At the r2SCAN+rVV10 level, a-Sb49As5Se30Te16 (remark: a learned potential made the glass) shows a density of 5.595 g/cm³, a Young's modulus of 22.196 GPa, a mean coordination of 2.737, a mean bond length of 2.763 Å and a formation energy of -0.058 eV/atom.

According to r2SCAN+rVV10, amorphous 50Sc2O3-50Y2O3 (mol%) (remark: a learned potential made the glass) has a density of 4.51 g/cm³.